DFT results

* Ru(10-12) GB with O_i at site 1: r2SCAN (our DFT code, on a learned potential's structure, mesh ang: 32) segregation energy per point defect -1.93 eV, GB energy -0.78 J/m^2
* a Σ5(310) grain boundary in Mo with O in hole 3: LDA (VASP, on a learned potential's structure, mesh ang: 32) segregation energy per point defect -2.24 eV, GB energy -0.53 J/m^2
* a (11-21) grain boundary in Ru with C in hole 1: HSE06 (VASP, on a learned potential's structure, coarse mesh) segregation energy per point defect -0.64 eV, GB energy 0.62 J/m^2
* Σ3(112) boundary in tungsten (3-fold cell) with F segregated to interstitial site 1, Si to interstitial site 3 and S to the tight substitutional site: HSE06 (our DFT code, on a learned potential's structure, coarse mesh) segregation energy per point defect -0.48 eV
* Σ5(310) GB in copper (second configuration) containing interstitial carbon at site 2 and substitutional sulfur at the compressed site: PET-MAD (a learned potential, grain ang: 12, relaxed ang: 8) segregation energy per point defect -0.46 eV, GB energy 0.56 J/m^2, grain boundary excess volume 1.25 Å
* Mo Σ11(332) grain boundary with C at interstitial site 1: r2SCAN segregation energy per point defect -2.21 eV, GB energy 0.42 J/m^2, grain boundary excess volume 0.407 Å, GB resistance-area product (RA) 0.981 fΩ m²
* Σ3 (110) twist boundary in copper with interstitial carbon at position 1: r2SCAN segregation energy per point defect -0.6 eV, GB energy 0.47 J/m^2, grain boundary excess volume 0.361 Å, GB resistance-area product (RA) 0.507 fΩ m²
* a Σ11(113) grain boundary in Rh with H in hole 1: LDA (Quantum ESPRESSO, on a learned potential's structure, mesh ang: 32) segregation energy per point defect -0.21 eV, GB energy 0.3 J/m^2
* Σ5(310) copper grain boundary containing a tight-site vacancy, with C segregated to interstitial position 1 and O to the loose substitutional site: r2SCAN segregation energy per point defect -0.9 eV, grain boundary excess volume 1.40 Å
* Σ19 grain boundary on the (331) plane of rhodium with oxygen in interstitial hole 1: r2SCAN segregation energy per point defect -1.54 eV, GB energy -0.31 J/m^2, grain boundary excess volume 0.641 Å
* W Σ3(112) with substitutional Si at the expanded GB site: r2SCAN (our DFT code, on a learned potential's structure, mesh ang: 24) segregation energy per point defect -0.23 eV, GB energy 0.56 J/m^2
* a Σ27(115) grain boundary in Cu with O in hole 1 and C in hole 3 and S for its roomy atom: PET-MAD (a learned potential) segregation energy per point defect -0.36 eV, grain boundary excess volume 1.90 Å